surface decomposition of CH₂NH* to CHNH* + H* on the Si termination of TiSi₂(111) in the C54 phase by rev-vdW-DF2 (remark: this method missed its lab check) → activation energy from the adsorbed reactant 0.79 eV, ETS − E(gas-phase reactant) -0.98 eV
amorphous SiO2 with 4.1 OH per nm², etch step (*O)2Si(OH)2 + H2O(g) → (*O)Si(OH)3 + *OH (H2O breaking the Si-O back bond; once the site has reacted with 1 H2O), at the Si that starts bonded to O at 1.61, O at 1.63, O at 1.63 and O at 1.63 Å, whose 1.63 Å bond breaks, 1.45 nm² cell by transition-state theory on HSE06-D3(BJ)//r2SCAN+rVV10 (remark: r2SCAN+rVV10 missed its lab check on barriers; one patch of a glass that a learned potential made; one site of one small amorphous model; the surface is metastable, as it has a lower form) → decadic logarithm of the barrier-crossing frequency per vacant site in s⁻¹ from the gas at 1 Torr and 250 °C -8.2, decadic logarithm of the barrier-crossing frequency per vacant site in s⁻¹ from the gas at 1 Torr and 600 °C -4.2, common logarithm of the rate coefficient in s⁻¹ for crossing the barrier from the adsorbed state at 25 °C -15.7, common logarithm of the rate coefficient in s⁻¹ for crossing the barrier from the adsorbed state at 250 °C -3.9, common logarithm of the rate coefficient in s⁻¹ for crossing the barrier from the adsorbed state at 600 °C 2.4
pristine Cu(111), O atom (bonded to C, and to Cu of the surface) of intact adsorbed MeCHO, adsorption density 1.14 nm⁻² by r2SCAN ΔSCF on r2SCAN+rVV10 geometries (remark: not checked against measurements) → core-level O 1s binding-energy shift (relative to O bonded to C in gaseous MeCHO, after adding the adsorbate-free surface's work function) -1.81 eV, initial-state part of the O 1s shift (relative to O bonded to C in gaseous MeCHO, after adding the adsorbate-free surface's work function) 2.14 eV, final-state (screening) part of the O 1s shift (relative to O bonded to C in gaseous MeCHO, after adding the adsorbate-free surface's work function) -3.95 eV
wurtzite AlN (0001) film sandwiched between short-circuited IrO₂-terminated SrIrO₃(001) electrodes, 8 cation planes thick, cubic perovskite SrIrO3 strained to fit the film, single domain by RPBE on r2SCAN+rVV10 geometries (remark: not checked against measurements; an electrode reconstructed; an interface reacted) → out-of-plane E-field in the film (negative if depolarizing) -2.6 MV/cm
InGaZnO₄ (IGZO) (#10), O vacancy paired with a Si substitutional on Ga (V_O–Si_Ga), no cation disorder, O site with first shell of 1 Ga + 3 In at mean distance 2.15 Å, net spin moment 0 μB in charge state +3 and 1 μB in charge state +2 by HSE06 (remark: one charge is never the lowest (negative U); the pair isn't bound at some charges; from an extrapolated curve; such barriers missed their lab check, and real ones can be far lower) → classical electron capture barrier at charge +3 from the configuration coordinate diagram 0.05 eV, Marcus-theory energy barrier to electron capture, initial charge +3 0.07 eV, Marcus barrier for valence-band hole capture by the +2 charge state 1.20 eV
initially unpassivated ruthenium (0001) surface with fluorine adsorbed to an areal density of 1.3 atoms/nm², removal of one surface atom as Ru(g), 0.76 nm² slab cell by rev-vdW-DF2//r2SCAN+rVV10 (remark: not checked against measurements; an upper bound) → energy cost of removal at the easiest site found, with any ligands abstracted from the surface 8.48 eV
beta-gallium oxide, C interstitial (Cᵢ), charge +4, atom: Ga with 6 O at 1.84 to 2.36 Å, 2.6 Å from the defect by r2SCAN → ground-state q_Bader(Ga) 1.96 e, Ga Bader charge variation ΔQ with respect to the perfect lattice -0.04 e
O-transfer step from adsorbed MoO₂I₂ to the Mo(321) surface, MoO₂I₂* → MoOI₂* + O* by harmonic transition-state theory on optB88-vdW//rev-vdW-DF2 (remark: the same calculation in rev-vdW-DF2 missed its lab check on barriers; it probably has a faster way to split; further bonds break past the saddle) → log10 of the forward rate constant in s⁻¹ at 200 °C 10.9, log10 of the forward rate constant in s⁻¹ at 300 °C 11.2, log10 of the forward rate constant in s⁻¹ at 400 °C 11.4, log10 of the fraction of gas-phase collisions with the surface that lead to reaction at 300 °C 0.0
the gas-phase dissociative ionization e⁻ + ZrCp(NMe2) → Zr(NMe2) + Cp⁺ + 2 e⁻ by r2SCAN-D4//ωB97X-D3(BJ) (remark: not checked against measurements; a ground state's spin is unsure) → thermochemical threshold Eth(0 K) 12.68 eV
pair of neutral N and Ga atoms in vacuum, energy: CM frame, scattering: classical, potential: repulsive part, state: lowest found by scalar-relativistic MP2 (remark: not checked against measurements) → diffusion cross-section Q⁽¹⁾ at E = 100 eV 2.19 Å², diffusion cross-section Q⁽¹⁾ at E = 300 eV 1.23 Å², diffusion cross-section Q⁽¹⁾ at E = 1000 eV 0.590 Å², diffusion cross-section Q⁽¹⁾ at E = 3000 eV 0.258 Å²
amorphous Si₄₀C₄₄H₆₀ (SiC:H, [H] = 42 at.%), reaction Si-H + HF → Si-F + H2 of one molecule with one Si-H bond, at one 1.5 Å Si–H bond selected for a low product energy, attacked Si coordinated by 1 H and 3 C, leaving H by 1 Si by r2SCAN on r2SCAN+rVV10 geometries (remark: barely checked against measurements; the glass is a bond-switching model; probably about 0.2 eV too low, to judge by coupled cluster on molecules) → TS energy (relative to the isolated molecule and bare glass) 1.18 eV, activation energy Ea from the lowest-energy pre-reaction state at the bond 1.49 eV
Hf₂Si₂O₅N₂ (amorphous), reaction Si-N + H2O → Si-OH + H-N of one molecule with one Si-N bond, cleavage of one typical 1.69 Å bond between the attacked Si (bonded to 2 O, 2 N) and N (bonded to 3 Si, at 120° and 151° to the cleaved bond) by PBE0-D3(BJ) on r2SCAN+rVV10 geometries (remark: barely checked against measurements; a learned potential made the glass; other bonds change too; probably about 0.2 eV too low, to judge by coupled cluster on molecules; the search is unsure in glasses with a metal; includes the molecule's move from another atom, where it may react more easily; the attacked bond doesn't fully break) → activation energy Ea from the lowest-energy pre-reaction state at the bond 3.05 eV
bare bixbyite-type In₂O₃(111), reaction InCl3(TMEDA)* + 3 H* (on O) → In vacancy holding 3 H + InCl3(TMEDA)(g) (TMEDA = tetramethylethylenediamine) at a top In atom (originally bonded to 5 O), 1.78 nm² slab cell by r2SCAN+rVV10 (remark: not checked against measurements; a state may be metastable; the last uptake includes an O atom's return to its site) → desorption energy of the etching product 3.12 eV
Au (Fm-3m), jump of one solute Al atom into a neighboring Au vacancy, 2.92 Å jump with fractional vector 0, 0.5, 0.5 by PBEsol (remark: not checked against measurements) → activation barrier for the jump 0.45 eV
Sr-doped m-HfO₂ (P21/c), 3.12 cat% Sr, with 1.56% compensating O vacancies, in-plane cell vectors of the polar phase's (001) plane scaled by +1% biaxial strain, own orientation of lowest energy, one special quasi-random Hf₃₁SrO₆₃ cell by PBEsol (remark: not checked against measurements) → shortest lattice parameter of the pseudocubic cell 5.073 Å, intermediate axis length of the pseudocubic unit cell 5.237 Å, longest cell edge in the pseudocubic setting 5.292 Å
Si(100)-(2×1) fully terminated by H–Si–Si–OH dimers, all oriented the same way along the row, reaction O-H* + AlMe3 → O-AlMe2* + CH4 (first ligand exchange), A_cell = 1.18 nm² by r2SCAN+rVV10 (remark: this method missed its lab check on barriers) → intrinsic activation energy (adsorbed state to transition state) 0.67 eV, E(TS) − E(separated reactants) -0.67 eV, back-reaction barrier from the surface-bound products 1.93 eV
Si-C bond breaking in the SiF₃-CH₂SiH₃ model cluster for SiC or SiCO (etch species: OH⁻, solvent: water), associative pathway, 3 additional explicit waters, etchant concentration 1 mol/L by ωB97M-V/C-PCM//B3LYP-D4 (remark: this method missed its lab check; the change with temperature is unreliable) → log10 of the per-bond transition state theory rate in s⁻¹ at 80 °C in 1 M etchant -7.0
wurtzite ZnO (P63mc), Cu on Zn's site next to interstitial H, charge +1, spin 1/2, about Cs symmetry, nucleus: O with 1 Cu at 1.90 Å and 3 Zn at 2.02 Å, 1.9 Å from the atom with the most spin by r2SCAN on HSE06 geometries (remark: in a test radical the isotropic part was over 25% off the all-electron value) → ¹⁷O isotropic hyperfine coupling constant -47.8 MHz, A_dip(¹⁷O) (A∥ = A_iso + 2A_dip) -23.8 MHz
2H-MoSe₂ (P63/mmc) substitutionally doped with phosphorus to 5.0×10²⁰ cm⁻³ (1.56% of the selenium sites), layered bulk, periodic dopants (q = 0), undoped r2SCAN+rVV10 cell, w/o SOC by LAK on r2SCAN+rVV10 geometries (remark: the same calculation in HSE06 missed its lab check; the mass is rough, as the band is strongly mixed; the sampled k-points may miss some valleys) → hole effective mass from the plasma frequency 1.15 m_e, plasma energy Ep without background dielectric screening 0.776 eV
the gas-phase reaction Bi(OtBu)3 + HF → BiF(OtBu)2 + tBuOH by ωB97M(2)//PBE0-D3(BJ) (remark: not checked against measurements; the reactants first form a complex; the barrier from the reactants' complex may be much higher) → ΔH^‡ at 298 K for one step, referenced to isolated reactants -36.1 kJ mol⁻¹
CH₂C(CH)C(CH₂)CH₂ adsorbate on RuAl(100), Al-terminated by optB88-vdW//rev-vdW-DF2 (remark: the same calculation in rev-vdW-DF2 missed its lab check) → E_form using CH₄ gas and H₂ gas as references 5.67 eV
baddeleyite-type hafnium oxide, Cu substitutional on Hf (Cu_Hf), net magnetization 1 μB (q = 0), 2 μB (q = -1), metastable geometry for q = -1 by HSE06 (remark: the same atoms are lower as another defect; the host also self-traps holes; such barriers missed their lab check, and real ones can be far lower) → classical hole-capture energy barrier from the crossing of the configuration-coordinate curves, initial charge -1 0.01 eV, Marcus barrier for valence-band hole capture by the -1 charge state 0.00 eV
gas-phase reaction Co(SiCl3)(CO)4 → Co(SiCl3)(CO)3 + CO by r2SCAN-D4//PBE0-D3(BJ) (remark: this method missed its lab check; a ground state's spin is unsure) → bond dissociation energy at 298 K (as an enthalpy) 168.6 kJ mol⁻¹
hydrolytic cleavage of the silicon–nitrogen bond of the SiBN model compound Si(NH₂)₃-NHBH₂ facilitated by aqueous H₃PO₄, 3 further explicit waters, etchant at 1 mol/L by r2SCAN-D4/SMD//B3LYP-D4 (remark: this method missed its lab check) → relative Gibbs energy of the pre-reactive complex (25 °C, separated reactants as zero) -15.5 kJ mol⁻¹, ΔGPC relative to isolated reactants (T = 25 °C) -106.6 kJ mol⁻¹